[DFT (r2SCAN)] PtTiF6 (R-3): cell volume per atom = 13.7 A^3/atom
[DFT (r2SCAN)] Mn5GaO8 (I-4m2) (remark: the magnetic order is undecided): maximum on-site magnetic moment = 3.79 Bohr magnetons, volume magnetization μ_0M = 0.00 T, magnitude of the spin polarisation of the Fermi-level density of states = 0.0 %, FM stabilisation energy against the most favourable competing order = -50.5 meV per magnetic atom
[hybrid DFT (HSE06)] CsAgF2 (P4/nmm): calculated minimum direct energy gap = 3.95 eV
[DFT (r2SCAN)] Sr2AlOsO6 (Fm-3m): calculated minimum direct energy gap = 1.02 eV
[DFT (r2SCAN)] Hf3Ti2Ir3Cu (P63/mcm): net spin moment = 0.00 μ_B/atom
[DFT (r2SCAN)] ScTiTaNbCN3 (P3m1): crystal density = 8.28 g/cm3, energy relative to competing phases = 22 meV/atom, energy of cohesion = 7.21 eV atom⁻¹, electronic DOS g(E_F) = 0.06 per eV per atom
[r2SCAN+rVV10] CaCu3(OH)6Cl2 (C2): cell volume per atom = 11.1 A^3/atom
[DFT (r2SCAN)] Hf2Mn3Fe (P63/mmc): E_form = -0.14 eV atom⁻¹
[DFT (r2SCAN)] Lu2Pd2Sn (P4/mbm): net spin moment = 0.00 μ_B/atom
[hybrid DFT (HSE06)] Li2TiN2 (P-4m2): net spin moment = 0.00 μ_B/atom
[DFT (r2SCAN)] 2H-NbS2: calculated minimum direct energy gap = 0.30 eV
[hybrid DFT (HSE06)] BaPb3O3Cl2 (P1): calculated minimum direct energy gap = 3.73 eV, crystal density = 5.85 g/cm3, energy relative to competing phases = 73 meV/atom